First-principles data

gas-phase reaction RhH(CO)₄ + N₂H₄ → Rh(NH₂NH)(CO)₄ + H₂ / ωB97X-D3(BJ) (remark: a species has a lower, rearranged form) / interatomic distance R(Rh-N) of the newly created bond in the first product 2.07 angstrom / BO_Mayer(Rh–N) of the new bond in product 1 0.93 / net atomic charge of Rh in the first product by Hirshfeld partitioning 0.23 e
gas-phase protolysis Rh(Me-amd)(CO)2 + HCOOH → Rh(HCOO)(CO)2 + HMe-amd, HMe-amd: N,N'-dimethylacetamidine, Me-amd: N,N'-dimethylacetamidinate / ωB97X-D3(BJ) / Rh–N bond distance (reacting bond, first reactant) 2.07 angstrom / Rh-N Mayer BO (reacting bond, reactant 1) 0.93 / Rh partial charge in the first reactant (Hirshfeld scheme) 0.22 e / length of the reacting H–O bond in the second reactant 0.97 angstrom / H-O Mayer BO (reacting bond, reactant 2) 0.95
gaseous Rh(NO), name: nitrosylrhodium / ωB97X-D3(BJ) / R_Rh–N 1.690 angstrom
the product complex of the gas-phase oxygen transfer Rh(acac) + N2O → RhO(acac) + N2, triplet; acac: acetylacetonate / ωB97X-D3(BJ) / r(Rh–N) for the extra bond linking the two reactants 2.04 angstrom / Mayer bond order of the additional Rh–N bond between the two reactants 0.44 / sum of Hirshfeld charges on the atoms of the first reactant 0.20 e / total spin population on the atoms of the first reactant 1.03
gaseous Rh(NH2)(OAc)2⁻, doublet, rearranged, anion of: bis(acetato)(amido)rhodium / ωB97X-D3(BJ) / R_Rh–N 1.883 angstrom / minimum Rh-O distance 2.035 angstrom
gas-phase reaction RhCl₃ + N₂H₄ → Rh(NH₂NH)Cl₂ + HCl / ωB97X-D3(BJ) / interatomic distance R(Rh-N) of the newly created bond in the first product 1.94 angstrom / BO_Mayer(Rh–N) of the new bond in product 1 1.55 / net atomic charge of Rh in the first product by Hirshfeld partitioning 0.39 e / r(H–Cl) for the bond formed in the second product 1.28 angstrom / Mayer bond order of the second product's new hydrogen–chlorine bond 0.99